DFT results

Ge1 O6 Si2 [C222] by rigid-ion Morse (force field) => mean atomic volume 14.9 Å³ per atom
K5PtAuO2 [P4/mmm] by MACE-MPA-0 (machine-learned potential) => mean atomic volume 30.0 Å³ per atom
Mo4 Ta1 Zr1 [Cmmm] by PBEsol => mean atomic volume 16.5 Å³ per atom
Hf1 Ni3 [Pmmn] by PBEsol => mean atomic volume 12.6 Å³ per atom
V3Te2Se2 [C2/m], no spin by PBEsol => mean atomic volume 18.8 Å³ per atom
ordered W0.75Mo0.25S2 [Imm2], under biaxial strain of -3% in the (010) plane by GFN1-xTB (tight binding) (remark: doubtful: it relaxed to a cell whose proportions differ from the given one's by over 8%) => mean atomic volume 16.3 Å³ per atom
C6H12N2PdS4 [P-1], under biaxial strain of -1% in the (100) plane by HSE06+D3 => mean atomic volume 11.4 Å³ per atom
La2Pt3Ag3 [Amm2] by r²SCAN => mean atomic volume 21.3 Å³ per atom
Ag1 Cu1 Sn1 Y1 [F-43m] by optPBE-vdW => mean atomic volume 20.4 Å³ per atom
SrCoPdO6 [P-31c] by CHGNet 0.3.0 (machine-learned potential) => mean atomic volume 13.5 Å³ per atom
Fe11 Mn1 Ni2 Pd2 Pt4 [I4mm] by PET-OMat-S (machine-learned potential) => mean atomic volume 13.0 Å³ per atom
L12 PtCu3, +3% strain applied along the [110] axis by MEAM (force field) => mean atomic volume 12.8 Å³ per atom